First-principles data

formula  symmetry  system  functional  remark  result  expt.
LuSe2  Pmmn  +1.5% uniaxial strain along [100]  PBEsol  -  lattice constant a 4.020 Å; lattice constant b 3.946 Å; lattice constant c 8.052 Å; density 8.656 g/cm³; mean transverse strain -0.392 %  -
monoclinic Cr-Fe-Ni compound CrFe$_4$Ni$_3$  #5  -  PBEsol  doubtful  volume 11 Å³ per atom  -
orthorhombic Ru$_3$Pd$_3$Al$_5$Ge (ruthenium palladium aluminum germanide)  #35  -  PBEsol  -  volume 14 Å³ per atom  -
trigonal Cd$_2$MgSe$_2$Te  #156  -  HSE06  doubtful: it includes the strain energy of another functional's geometry  formation energy -0.9 eV per atom  -
tetragonal SrAg$_2$Te$_2$ (strontium silver telluride)  #139  -  HISS  -  bulk modulus 44 GPa  -
orthorhombic SnGe$_{11}$ (tin germanide)  #21  -1% biaxial strain in the (010) plane  PET-OMat-S (machine-learned potential)  -  energy relative to the unstrained cell 1.561 meV/atom; mean in-plane stress, positive in tension -1.004 GPa  -
hexagonal C$_2$Hf$_3$Sb  #194  -0.75% biaxial strain in the (0001) plane  BEEF-vdW  -  volume 16 Å³ per atom  -
cubic Pt-Cu compound Pt$_7$Cu  #225  -1% uniaxial strain along [111]  r2SCAN  -  lattice constant a 7.805 Å; density 19.97 g/cm³; mean distance to the nearest neighbour 2.747 Å; shortest distance from Pt to its first shell of neighbours 2.747 Å; longest distance from Pt to its first shell of neighbours 2.772 Å; mean transverse strain 0.351 %  unstrained Pt7Cu (kitagohaite, Ca7Ge type, Fm-3m): a = 7.789 Å (powder XRD), density = 19.958 g/cm³ (calculated from X-ray cell)
monoclinic AgCu$_3$Si$_2$Te$_8$Zn$_2$  #5  -0.5% biaxial strain in the (010) plane  ωB97X  -  calculated band gap 5.1 eV  -
Au5Al3  Cmmm  -  r2SCAN  -  volume 16 Å³ per atom  -
tetragonal MgPb$_4$Se$_4$Te  #107  -  PET-OMat-S (machine-learned potential)  without LO-TO splitting  highest zone-center phonon frequency 257 cm⁻¹  -
tetragonal Ba₂BrIO₄Y₂  P4mm  on the lattice of Sr2Y2O4IBr  LDA  -  calculated smallest direct gap 2.621 eV  -
monoclinic CsCr$_5$S$_8$ (cesium chromium sulfide)  #12  at 0.5 GPa  PBEsol+DMFT  -  largest lasting moment of a d shell in the paramagnet 3.073 μB; largest instantaneous moment of a d shell 3.293 μB  -
triclinic Bi$_6$S$_2$Se$_4$Te$_3$  #2  -  LDA  doubtful: it includes the strain energy of another functional's geometry  energy relative to the Cm order 0.388 meV/atom  -
rhombohedral CdHg$_2$Zn$_2$Te$_5$ (cadmium mercury zinc telluride)  #160  -  PBEsol  -  bulk modulus 44 GPa  -
hexagonal Nb$_2$AlN (niobium aluminum nitride)  #194  -1.2% biaxial strain in the (10-10) plane  MACE-MPA-0 (machine-learned potential)  -  volume 14 Å³ per atom  -